DFT results

r2SCAN gives the H_i defect in rutile GeO2 (P4_2/mnm) (charge +1, Cs symmetry, local vibrational mode: the 3rd highest of 4, a bend or wag of H across its bond to O) a mode frequency (harmonic) of 954 cm^-1 and a harmonic frequency ω with an O atom 0.99 Å away from the defect's H labeled as ¹⁸O instead of ¹⁶O of 950 cm^-1.
r2SCAN gives V on Ag's site at the intrinsic stacking fault on (111) in cubic Ag (Fm-3m) a Bader charge on V at the site closest to the fault plane of 0.94 e, a nearest-neighbor distance of V on the site nearest the fault plane of 2.894 Å, a net atomic charge of V from Bader analysis, far from the fault of 0.94 e, a nearest-neighbor distance of V far from the fault of 2.892 Å and a relaxation volume far from the fault of -0.8 Å³.